According to PBEsol, the (101) surface plane of Cr$_{2}$LaP$_{2}$ (I4/mmm) (3.6 Å thick film) has a density of states within about 0.2 eV of the Fermi level of 0.901 states/eV per atom, a spin polarisation near the Fermi level of 3.85 % and a largest spin moment on one atom of 0.176 μB.
At the LDA level, In$_{3}$Sc$_{4}$N$_{7}$ (Imm2) shows a calculated widest gap near the Fermi level of 0.963 eV and a calculated gap between filled and empty levels of 0.963 eV.